With RPBE ΔSCF on r2SCAN+rVV10 geometries, we obtain for a Cl atom (bonded to C; one of 4 alike) of gaseous carbon tetrachloride (CCl4) (molecule in vacuo) a Cl 2p3/2 core ionization energy (vacuum-level reference, calibrated using one measured peak) of 206.76 eV and a Cl 2p3/2 BE shift (reference: Cl attached to H in HCl vapor) of -0.63 eV.